Calculated properties

According to r2SCAN on HSE06 geometries, a V_B-O_N pair in zinc-blende boron nitride (charge 0, spin 1, about C3v symmetry, nucleus: B with 4 N at 1.56 Å, 2.88 Å from the atom with the most spin, mean of 6 alike) (remark: in a test radical the isotropic part was over 25% off the all-electron value) has an isotropic hyperfine parameter a for ¹¹B of -1.31 MHz and a b(¹¹B) (A∥ = a + 2b) of 0.36 MHz.